DFT results

formula  space group  system  method  result
V<sub>2</sub>CSi(11-20)  R-3m  thickness t = 5.7 Å  r2SCAN meta-GGA  computed band-gap energy 0.0 eV
PdAuAg<sub>6</sub>  P4/mmm  -  r2SCAN meta-GGA  a-axis length 4.081 Å; unit cell dimension c 8.154 Å
WNb2  P-3m1  neutral W vacancy, under +1% of biaxial strain in the (0001) plane ({111} on the underlying cubic axes), 27-atom cell  r2SCAN meta-GGA  density of states within about 0.4 eV of the Fermi energy 0.973 states/eV per atom
CdCl2-type nickel chloride  -  atomically thin sheet, 2 layers thick  r²SCAN0  IP 9.0 eV